DFT results

Compound & Symmetry & Functional & Bulk modulus B [GPa] \\
\hline
LuScO3 & P3m1 & PBEsol & 171 \\
ZnCd$_{3}$S$_{3}$Se & Ima2 & PET-OMat-S (machine-learned potential) & 54 \\
Mo$_{2}$W$_{3}$Si$_{10}$ & C2/m & PET-OMat-S (machine-learned potential) & 210 \\
Si$_{7}$Ge$_{4}$Sn$_{3}$ & Cm & GFN1-xTB (tight binding) & 75 \\